formula  symmetry  system  method  remark  result
hexagonal germanium oxide  -  substitutional Si on the Ge site (SiGe), charge 0, C2 symmetry, local vibrational mode: the highest of 10  PBEsol at r2SCAN's lattice  its lab check passed, but had no case like this; may lie within the host's longitudinal optical band  harmonic wavenumber 999 cm-1
gaseous YCp2H  -  name: bis(cyclopentadienyl)hydridoyttrium  ωB97X-D3(BJ)  -  shortest Y-C distance (center to ligand) 2.605 Å; longest Y-C distance (center to ligand) 2.614 Å; Y-H distance (center to ligand) 2.012 Å; Cp-Y-Cp angle 136 degrees; Cp-Y-H angle 112 degrees
second transition state in the aqueous cleavage of the Si-O bond of Si(CH3)2(OH)-OSi(OH)3 (a cluster model of a low-k organosilicate) by HF with H3PO4  -  3 further explicit waters, etchant at 1 mol/L, its parts already together, associative path; at this point: H transfer  ωB97M-V/SMD//B3LYP-D4  -  Si-O Wiberg bond order (bond to the leaving group) 0.47; intrinsic atomic orbital charge on the central Si 1.69 e; intrinsic atomic orbital charge on the leaving O -1.01 e
hafnium zirconate  Pc, no. 7  substitutional La on the Zr site paired with substitutional Ta on the Hf site (LaZr–TaHf), polar orthorhombic phase, Hf and Zr in alternate (001) planes, charge -1, spin 1/2, about C1 symmetry, nucleus: O with 1 Ta at 2.14 Å, 2 Zr at 2.14 to 2.29 Å and 1 Hf at 2.20 Å, 2.14 Å from the atom with the most spin  DFT-HSE06  the sign means little, as η is near 1  quadrupole coupling eQVzz/h of ¹⁷O -1.06 MHz; field-gradient asymmetry η 0.94
zinc(II) oxide  -  substitutional Na on the Zn site paired with an O vacancy (NaZn–VO), charge 0, spin 1/2, about Cs symmetry, nucleus: Zn with 3 O at 1.93 to 1.94 Å, with the most spin, mean of 2 alike  DFT-HSE06  this charge is never the stable one  quadrupole coupling eQVzz/h of ⁶⁷Zn 39.8 MHz; field-gradient asymmetry η 0.10; net spin on the atom (in its Voronoi cell) 0.192 electrons; net s spin on the atom (in its PAW sphere) 0.025 electrons; net p spin on the atom (in its PAW sphere) 0.032 electrons; net d spin on the atom (in its PAW sphere) 0.007 electrons
amorphous indium gallium zinc oxide with an atomic ratio of In:Ga:Zn = 10:1:1  -  In atom (with a share of the trapped electrons; neighbours O at 2.17, 2.21, 2.34, 2.51 and 2.58 Å; nearest metal In at 3.06 Å; 2.91 Å from the defect) at interstitial H (charge -1; as a hydroxyl; nearest metals In at 2.3 Å, Zn at 2.4 Å, In at 2.5 Å, In at 2.7 Å and In at 2.9 Å)  HSE06 on r2SCAN geometries  such values missed their lab check, which had only other elements; a learned potential made the glass; it may ionize in a larger cell; metals trap two of the electrons, and in HSE06 such forms are almost never as stable as charge +1; includes a lasting rearrangement of the glass; the sign means little, as η is near 1  quadrupole coupling C_Q of ¹¹⁵In -316 MHz; field-gradient asymmetry η 0.93
amorphous InGaZnO4 quenched at 270 K/ps  -  O atom (neighbours Ga at 1.81 Å (which has 4 O), In at 2.09 Å (6 O), In at 2.14 Å (6 O)), melt-quench model no. 6, without defects, 1 eV smearing, energy calibration from the experimental ZnO peak position  r2SCAN with half a core hole  such values missed their lab check; a learned potential made the glass  onset of the O K-edge absorption (where the cross-section reaches 0.25 Mb) 532.19 eV; centroid of the O K-edge absorption (over 528 to 548 eV) 538.76 eV; peak energy of the O K-edge absorption (1st of 2 peaks) 534.7 eV; peak energy of the O K-edge absorption (2nd of 2 peaks) 539.3 eV
perovskite-phase BaZrO3 with 2 lanthanum substituted for barium and 1 barium vacancy for every 8 formula units  -  most stable configuration found, fully relaxed, Pm symmetry, pseudocubic a ≤ b ≤ c, clamped single-domain values at 0 K  r2SCAN+rVV10 with PBEsol's Born charges and ε∞  not checked against measurements; the cell is polar, so this may be a frozen ferroelectric's response  permittivity between fields of ±1 MV/cm (along b) 62.2; polarization induced by 1 MV/cm (along b, in the stiffer sense) 5.04 μC/cm²; energy density stored at 1 MV/cm (along b, in the stiffer sense) 2.49 J/cm³; polarization induced by 1 MV/cm (along b, in the softer sense) 5.80 μC/cm²; energy density stored at 1 MV/cm (along b, in the softer sense) 3.05 J/cm³
amorphous indium gallium zinc oxide with an atomic ratio of In:Ga:Zn = 2:3:1  -  O atom (bonded to 1 In and 2 Ga at 1.86 to 2.25 Å), no defects, quench #7  HSE06 on r2SCAN geometries  such values missed their lab check; a learned potential made the glass; the sign means little, as η is near 1  quadrupole coupling C_Q of ¹⁷O 4.50 MHz
a-InGaO (In:Ga = 1:5)  -  Ga atom (bonded to 4 O; 3.73 Å from the defect) at an O vacancy (charge +2; the missing O was bonded to 3 Ga; nearest metals Ga at 2.2 Å, Ga at 2.6 Å, Ga at 2.9 Å, Ga at 3.1 Å and Ga at 3.1 Å)  HSE06 on r2SCAN geometries  such values missed their lab check; a learned potential made the glass  quadrupole coupling C_Q of ⁷¹Ga -21.8 MHz
adsorbed CH2CHCHCH2 on Rh(100)  -  -  RPBE//rev-vdW-DF2  the same calculation in rev-vdW-DF2 missed its lab check  adsorption energy (negative if bound) -1.38 eV; formation energy (against CH4(g) and H2(g)) 3.68 eV
van der Waals stack of 5 MoSe2 sheets in the order AbA, BcB, AbA, CaC, AbA  -  stacking listed bottom to top, anions in uppercase  r2SCAN+rVV10  -  spacing between the facing atomic planes of layers 1 and 2 (from the bottom) 3.251 Å; spacing between the facing atomic planes of layers 2 and 3 (from the bottom) 3.244 Å; spacing between the facing atomic planes of layers 3 and 4 (from the bottom) 3.245 Å; spacing between the facing atomic planes of layers 4 and 5 (from the bottom) 3.251 Å